AuAcAsH (space group No. 156), neutral gold self-interstitial, 32-atom cell, from the pure elements by SevenNet-0 (machine-learned potential) -> E_f 1.32 eV
ordered Ga0.2Al0.8N (space group No. 87) by vdW-DF3-opt2 (remark: doubtful) -> reciprocal of the direction-averaged inverse hole effective mass 0.596 m₀
ordered Al2Te0.5S2.5 (space group No. 44) by DFT-PBEsol -> electron effective mass 0.38 m₀
ZnCo2Zr3 (space group No. 123), neutral nitrogen in an interstitial position, 24-atom cell, from the pure elements by TM (remark: doubtful: it includes the strain energy of another functional's geometry) -> E_f -2.87 eV
HfIn2O5(001) surface (space group No. 63), 10.7 Å film by hybrid DFT (HSE06) -> electron affinity (EA) 3.30 eV
AuHS (space group No. 39), nanosheet, 3 layers by optB88-vdW -> VBM depth below vacuum 4.95 eV
Al2CoFe4(0001) surface (space group No. 166), 11.5 Å film by DFT (LDA) -> density of states N(E) averaged over approximately E_F ± 0.2 eV 0.787 states/eV per atom, spin polarization near the Fermi level 12.26 %, highest spin moment of any atom 2.452 Bohr magnetons
ordered GaP0.6As0.4(100) surface (space group No. 5), 17.5 Å film by DFT-PBEsol -> electron affinity (EA) 3.95 eV
Al2Pd (space group No. 225), lead substituting for aluminum, 6.25% Pb by DFT (r2SCAN) -> cell parameter a 5.955 Å, average distance from the impurity site to the 4 nearest atoms 2.685 Å, per-atom volume change ΔV/V_0 2.721 %
ordered GaP0.625Sb0.375 (space group No. 146), neutral vacant phosphorus site (site 2 of 3), 32-atom cell, from the pure elements by DFT (LDA) (remark: doubtful: it includes the strain energy of another functional's geometry) -> E_f 1.43 eV
Ti3C2As (space group No. 194), fluorine substituting for carbon, 1 in 16 by r2SCAN+D3(BJ) -> density of states N(E) averaged over approximately E_F ± 0.4 eV 0.403 states/eV per atom
Mn2WSi (space group No. 123), neutral vacant tungsten site, 32-atom cell by vdW-DF2 (remark: doubtful) -> total spin moment per cell 6.074 Bohr magnetons
InNaSe2 (space group No. 166) by DSH -> calculated bandgap energy 2.33 eV
VTl2Cl6 (space group No. 225) by DFT-PBEsol -> density of states N(E) averaged over approximately E_F ± 0.4 eV 0.423 states/eV per atom, spin polarization near the Fermi level 99.10 %, highest spin moment of any atom 1.012 Bohr magnetons
AlZnMg3(100) surface (space group No. 12), 10.4 Å film by PET-OMat-S (machine-learned potential) -> surface energy 0.56 J m-2
Mo4VSi3, (101)-oriented film, about 11 Å thick (on the ordered crystal's own axes) by hybrid DFT (HSE06) -> density of states N(E) averaged over approximately E_F ± 0.2 eV 0.560 states/eV per atom